Computed values

O in place of one Si atom 0.6 Å below the Co/Si-terminated CoSi(100) surface, O relaxes off the site
functional: RPBE on rescaled rev-vdW-DF2 geometries
remark: the same calculation in rev-vdW-DF2 missed its lab check on pure metals; the clean slab may be magnetic
O_Si defect formation energy with chemical potentials from gas-phase H$_2$O minus H$_2$ for O and the elemental solid for Si: 2.07 eV